Task: estimate the SevenNet-0 (machine-learned potential) result for rhombohedral Ca3MgTe8 (space group #148).
Answer: formation energy -0.91 eV per atom

Q: What does PBE give for trigonal SnGe2 (space group #164)?
A: The formation energy is 0.04 eV per atom.

Q: What does PET-OMat-S (machine-learned potential) give for hexagonal TiMoCS (space group #187)?
A: The formation energy is -0.80 eV per atom.

Q: What does LDA give for PbGe (space group F-43m) (remark: doubtful: it includes the strain energy of another functional's geometry)?
A: The formation energy is 0.31 eV per atom.

Task: estimate the RPBE result for orthorhombic TiGeSi (space group #22) (remark: doubtful: it includes the strain energy of another functional's geometry).
Answer: formation energy -0.42 eV per atom

Q: What does PBEsol give for galena (PbS)?
A: The formation energy is -0.56 eV per atom.
In experiments on PbS (Fm-3m), the formation enthalpy is -98.32 kJ/mol, or -0.5095 eV/atom (single crystal, 298.15 K).

Task: estimate the PBE result for orthorhombic Ga2S2Se (space group #44).
Answer: formation energy -0.63 eV per atom

Q: What does LDA give for trigonal Pt3Se4Te2 (space group #156) (remark: doubtful: it includes the strain energy of another functional's geometry)?
A: The formation energy is -0.40 eV per atom.

Q: What does PBE+D3(BJ) give for Al2SeS (space group R3m)?
A: The formation energy is -0.78 eV per atom.

Task: estimate the PBEsol result for Pb3Sn (space group C2/m).
Answer: formation energy 0.00 eV per atom

Task: estimate the r2SCAN+D3(BJ) result for monoclinic H4MgCdO4 (space group #12) (remark: doubtful: it includes the strain energy of another functional's geometry).
Answer: formation energy -1.54 eV per atom

Task: estimate the MACE-MPA-0 (machine-learned potential) result for monoclinic Ru3IrO8 (space group #10).
Answer: formation energy -1.12 eV per atom

Task: estimate the PBE result for rhombohedral In4AlP3As2 (space group #160) (remark: doubtful: it includes the strain energy of another functional's geometry).
Answer: formation energy -0.25 eV per atom

Task: estimate the r2SCAN result for monoclinic HfZrTi2Si3Ge (space group #6).
Answer: formation energy -0.80 eV per atom

Task: estimate the revPBE result for monoclinic ordered Al0.5Ga1.5O3 (space group #8) (remark: doubtful: it includes the strain energy of another functional's geometry).
Answer: formation energy -1.87 eV per atom

Task: estimate the PBEsol result for a freestanding sheet of Bi5SbSe9.
Answer: formation energy -0.34 eV per atom

Task: estimate the PBE result for RbScO2 (space group P63/mmc).
Answer: formation energy -2.65 eV per atom

Task: estimate the PET-OMat-S (machine-learned potential) result for orthorhombic Mg3CdN2I2 (space group #35).
Answer: formation energy -0.53 eV per atom

Q: What does PBE+D3 give for tetragonal SnO2 (space group #87) (remark: doubtful: it includes the strain energy of another functional's geometry)?
A: The formation energy is -1.39 eV per atom.
When SnO2 (P42/mnm) is measured, the formation enthalpy is -577.6 kJ/mol, or -1.995 eV/atom (298 K).

Q: What does PBEsol give for tetragonal HfTiZr2O8 (space group #111)?
A: The formation energy is -3.44 eV per atom.

Task: estimate the SevenNet-l3i5 (machine-learned potential) result for a freestanding sheet of monoclinic HfSnSe4 (space group #10) (1L nanosheet) (remark: doubtful: it includes the strain energy of another functional's geometry).
Answer: formation energy -0.84 eV per atom

Q: What does PBEsol give for monoclinic ordered Ge0.5Sn0.5O2 (space group #14) (remark: doubtful: it includes the strain energy of another functional's geometry)?
A: The formation energy is -1.76 eV per atom.

Q: What does PET-OMat-S (machine-learned potential) give for a freestanding sheet of trigonal VPt3Se8 (space group #164) (1L nanosheet) (remark: doubtful: it includes the strain energy of another functional's geometry)?
A: The formation energy is -0.40 eV per atom.

Task: estimate the LDA result for W3Ge2Si4 (space group C2/m).
Answer: formation energy -0.28 eV per atom